When monoclinic ZrO$_2$ (fourfold O site) is calculated with DFT (r2SCAN), the d(O–Zr) for the 4th nearest Zr atom is 2.26 Å, the spring constant along the line from oxygen to the 4th closest zirconium atom is -0.1 eV/Å², the d(O–O) to the nearest O is 2.55 Å, the O–O stretching force constant for the nearest O neighbor is 4.5 eV/Å², the d(O–O) to the 2nd nearest O is 2.59 Å and the longitudinal force constant between O and its 2nd nearest O neighbour is 4.0 eV/Å².